DFT results

Q: What does ωB97M-V//r2SCAN+rVV10 give for the reaction O-Co(iPr-amd)* + N2H4 → O-Co(NHNH2)* + HiPr-amd (co-reactant's ligand exchange; following O-H* + Co(iPr-amd)2 → O-Co(iPr-amd)* + HiPr-amd; the grafted Co is bonded to one O and one OH of the surface; iPr-amd = N,N'-diisopropylacetamidinato) on OH-terminated α-cristobalite SiO$_{2}$(101), 4.9 single SiOH/nm² (1.63 nm² cell) (remark: r2SCAN+rVV10 missed its lab check on barriers; the reference surface isn't in its lowest form; the reference surface relaxed to a lower form)?
A: The activation barrier (from the adsorbed state) is 0.59 eV, the transition-state energy (relative to the separated reactants) is -0.71 eV, the reverse barrier (from the adsorbed products) is 0.31 eV and the overall barrier (largest rise from any state to a later one, desorption included) is 2.11 eV.

Task: estimate the rev-vdW-DF2//r2SCAN+rVV10 result for the reaction Si-N-H* + WF6 → Si-N-WF5* + HF (next cycle's ligand exchange; following N-H* + SiCl4 → N-SiCl3* + HCl and then N-SiCl3* + NH3 → N-SiCl2(NH2)* + HCl and then N-SiCl2(NH2)* + NH3 → N-SiCl(NH2)2* + HCl and then N-SiCl(NH2)2* + NH3 → N-Si(NH2)3* + HCl; the grafted Si is bonded to one NH of the surface) on β-Si$_{3}$N$_{4}$(0001) surface with 6.0 NH$_{2}$/nm² and 6.0 NH/nm² (1.50 nm² cell) (remark: r2SCAN+rVV10 missed its lab check on barriers).
Answer: activation barrier (from the adsorbed state) 1.02 eV, transition-state energy (relative to the separated reactants) 0.13 eV, reverse barrier (from the adsorbed products) 0.51 eV and overall barrier (largest rise from any state to a later one, desorption included) 1.02 eV